Calculated properties

compound & system & functional & remark & result \\
\hline
CH2OH adsorbed on Mo(110) precovered with 2.3 acac per nm² & 1.75 nm² cell, acac: acetylacetonate & rev-vdW-DF2 & the layer has a lower arrangement that the search missed & q_Bader(ads) -0.55 e; ΔWF on adsorption -0.17 eV; highest-frequency harmonic mode of the adsorbate 3445 1/cm \\
H2O adsorbed on Ir(111) precovered with 1.9 hfac per nm² & 1.61 nm² cell, hfac: hexafluoroacetylacetonate & rev-vdW-DF2 & the layer rearranges into a higher form than its reference, and a lower one may exist & q_Bader(ads) 0.16 e; ΔWF on adsorption -0.08 eV; highest-frequency harmonic mode of the adsorbate 3447 1/cm \\
CH3CHOH adsorbed on Ru(0001) precovered with 1.9 (Cp) per nm² & 1.59 nm² cell & rev-vdW-DF2 & - & q_Bader(ads) -0.29 e; ΔWF on adsorption -0.13 eV; highest-frequency harmonic mode of the adsorbate 3417 1/cm \\
CH₂CCHC(CH₂)O on Al-terminated NiAl(100) & - & rev-vdW-DF2 & - & q_Bader(ads) -2.59 e; ΔΦ upon adsorption (1 adsorbate per 1.0 nm²) -0.30 eV; highest-frequency harmonic mode of the adsorbate 3081 1/cm \\
N₂ on the fully Si–CH₃ terminated Si(111) surface & non-dissociative adsorption, θ = 0.87 nm⁻² & r2SCAN+rVV10 & - & total Bader charge summed over the adsorbate atoms, net of nuclear charge -0.01 e; adsorption-induced vacuum level shift -0.01 eV \\
CH₃CH₂OH adsorbed on (111)-oriented rhodium after prior adsorption of 1.9 C₅H₅ groups per nm² & supercell area of 1.57 nm² & rev-vdW-DF2 & - & q_Bader(ads) -0.01 e; ΔWF on adsorption -0.22 eV; highest-frequency harmonic mode of the adsorbate 3373 1/cm \\
adsorbed SiH₃Cl on the Ni-terminated δ-phase Ni₂Si(100) slab (lattice parameters b < a < c) with a preadsorbed Si coverage of 13.4 nm⁻² & supercell area of 1.05 nm² & rev-vdW-DF2 & - & q_Bader(ads) -0.03 e; ΔWF on adsorption -0.28 eV; highest-frequency harmonic mode of the adsorbate 2198 1/cm \\
surface species SiH₂N(C(CH₃)(NCH₃))(CH₃) on mixed-terminated (Co/Si) CoSi₂(110) & - & rev-vdW-DF2 & - & q_Bader(ads) -1.09 e; ΔΦ upon adsorption (1 adsorbate per 1.21 nm²) -0.78 eV; highest-frequency harmonic mode of the adsorbate 3002 1/cm \\
W(CO)₆ adsorbate on a hydroxylated In₂O₃(111) surface (bixbyite structure) with a bridging OH coverage of 3.4 per nm² & non-dissociative adsorption, θ = 0.56 nm⁻² & r2SCAN+rVV10 & a bond of the surface opens & total Bader charge summed over the adsorbate atoms, net of nuclear charge -0.25 e; adsorption-induced vacuum level shift 1.07 eV \\
Si3H8 adsorbed on Si-terminated MnP-type RhSi(011) (axes b < a < c) precovered with 7.6 Cl per nm² & 1.58 nm² cell & rev-vdW-DF2 & an adsorbed state may be short-lived & q_Bader(ads) 0.02 e; ΔWF on adsorption 0.02 eV; highest-frequency harmonic mode of the adsorbate 2160 1/cm \\
atomic Al adsorbed on Al/Co-terminated CoAl(110) precovered with 5.5 P per nm² & supercell area of 0.91 nm² & rev-vdW-DF2 & - & q_Bader(ads) 1.40 e; ΔWF on adsorption -0.42 eV; highest-frequency harmonic mode of the adsorbate 288 1/cm \\
SiHCl₃ adsorbed on Si-terminated tetragonal MoSi₂(112) precovered with 2.4 (CH₃)₃CN per nm² & supercell area of 1.65 nm² & rev-vdW-DF2 & - & q_Bader(ads) -0.01 e; ΔWF on adsorption 0.21 eV; highest-frequency harmonic mode of the adsorbate 2197 1/cm \\
SiHI2 adsorbed on Si-terminated IrSi(011) (axes b < a < c) precovered with 2.5 CH2CHCH2 per nm² & supercell area of 1.57 nm² & rev-vdW-DF2 & the layer rearranges into a higher form than its reference, and a lower one may exist & q_Bader(ads) 0.35 e; ΔWF on adsorption 0.18 eV; highest-frequency harmonic mode of the adsorbate 1498 1/cm \\
EtSH adsorbed on GaAs(110), with one OH on each top Ga and one H on each top As & non-dissociative adsorption, θ = 0.74 nm⁻² & r2SCAN+rVV10 & the surface is metastable, as it has a lower form; at best metastable, as a reacted form is lower in r2SCAN+rVV10 & total Bader charge summed over the adsorbate atoms, net of nuclear charge 0.02 e; adsorption-induced vacuum level shift 0.09 eV \\
CH₃ adsorbate on a bare m-ZrO₂(-111) slab & non-dissociative adsorption, θ = 0.75 nm⁻² & r2SCAN+rVV10 & - & total Bader charge summed over the adsorbate atoms, net of nuclear charge 0.03 e; adsorption-induced vacuum level shift -0.21 eV; adsorbate spin magnetic moment from Hirshfeld partitioning (absolute value) 0.83 Bohr magnetons \\
CF₂ adsorption on AlN(10-10) bearing Al–NH₂ and N–H terminations, one per top atom & non-dissociative adsorption, θ = 1.08 nm⁻² & r2SCAN+rVV10 & at best metastable, as a reacted form is lower in r2SCAN+rVV10 & total Bader charge summed over the adsorbate atoms, net of nuclear charge -0.35 e; adsorption-induced vacuum level shift 0.67 eV \\
SiH3SiH2SiH2 adsorbed on Ru/Si-terminated CsCl-type RuSi(110) precovered with 7.2 Cl per nm² & 0.97 nm² cell & rev-vdW-DF2 & the surface itself rearranges; the layer rearranges into a higher form than its reference, and a lower one may exist & q_Bader(ads) 0.48 e; ΔWF on adsorption -0.48 eV; highest-frequency harmonic mode of the adsorbate 2149 1/cm \\
SiH₂I adsorbed on the PF₃-precovered (2.6 nm⁻²), Ni/Si-terminated NiSi(111) surface & supercell area of 1.16 nm² & rev-vdW-DF2 & - & q_Bader(ads) 0.01 e; ΔWF on adsorption -0.20 eV; highest-frequency harmonic mode of the adsorbate 2174 1/cm \\
HF on Mo₃Si(110) with Si termination and an F precoverage of 8.9 per nm² & supercell area of 1.35 nm² & rev-vdW-DF2 & the surface itself rearranges & q_Bader(ads) 0.02 e; ΔWF on adsorption -0.20 eV; highest-frequency harmonic mode of the adsorbate 2926 1/cm \\
Ta(CH₃)₂(NH)Cl₂ adsorbed on the nitrogen-terminated (10-11) face of epsilon-phase TaN & - & rev-vdW-DF2 & some starts fell apart, so it may be short-lived & q_Bader(ads) -1.03 e; ΔΦ upon adsorption (1 adsorbate per 1.12 nm²) 0.31 eV; highest-frequency harmonic mode of the adsorbate 3242 1/cm \\